DFT results

Compound  System  Functional  Remark  Ru 3d5/2 binding energy (referenced to the Fermi level, calibrated to one measured line) [eV]  Ru 3d5/2 binding energy shift relative to the substrate peak [eV]
O(2×2)/Ru(0001) surface with hcp-site O at 1/4 ML coverage  surface Ru atom (bonded to O and 9 Ru, and to Ti of the adsorbate; 1.2 Å below the adsorbate-free surface's top heavy atom) beside intact adsorbed TiBr4, θ = 0.99 nm⁻²  RPBE ΔSCF on r²SCAN+rVV10 geometries  its lab check passed, but had no case like this; partly dissociated, with a bond stretched by over 18%; at best metastable, as a reacted form is lower; a bond of the surface opens  279.84  -0.16